Computed values

BiMe3 adsorbed on hydroxylated α-Al2O3(0001), with 15.3 bridging OH per nm², associative (non-dissociative) adsorption at 0.73 nm⁻²; r2SCAN+rVV10; net charge of the adsorbed species by Bader partitioning: 0.02 e; adsorption-induced vacuum level shift: 0.16 eV
CH<sub>3</sub>NC(CH<sub>3</sub>)O on the (0001) surface of ruthenium; rev-vdW-DF2; net charge of the adsorbed species by Bader analysis: -0.45 e; adsorption-induced work function shift Δφ for a surface area of 1.02 nm² per adsorbate: -1.21 eV; top harmonic vibrational frequency of the adsorbed species: 3070 cm^-1
adsorbed WO<sub>2</sub>Cl<sub>2</sub> on alpha-cristobalite SiO<sub>2</sub>(101), 4.9 single SiOH/nm², associative (non-dissociative) adsorption at 0.61 nm⁻²; r2SCAN+rVV10; net charge of the adsorbed species by Bader partitioning: -0.01 e; adsorption-induced vacuum level shift: 0.21 eV
CH3CNHCH adsorbed on Rh(111); rev-vdW-DF2; net charge of the adsorbed species by Bader analysis: -0.06 e; adsorption-induced work function shift Δφ for a surface area of 1.01 nm² per adsorbate: -1.21 eV; top harmonic vibrational frequency of the adsorbed species: 3332 cm^-1
CN on the (321) surface of molybdenum; rev-vdW-DF2; net charge of the adsorbed species by Bader analysis: -1.45 e; adsorption-induced work function shift Δφ for a surface area of 1.11 nm² per adsorbate: 0.09 eV; top harmonic vibrational frequency of the adsorbed species: 1241 cm^-1
adsorbed HCHO on clean TiN(100), associative (non-dissociative) adsorption at 0.86 nm⁻²; r2SCAN+rVV10; net charge of the adsorbed species by Bader partitioning: -0.99 e; ΔΦ: 0.57 eV
adsorption system BOC(CH<sub>3</sub>)(CHC(CH<sub>3</sub>)(O)) on iridium (111); rev-vdW-DF2 (remark: some starts fell apart, so it may be short-lived); net charge of the adsorbed species by Bader analysis: 0.05 e; adsorption-induced work function shift Δφ for a surface area of 1.03 nm² per adsorbate: -1.13 eV; top harmonic vibrational frequency of the adsorbed species: 3058 cm^-1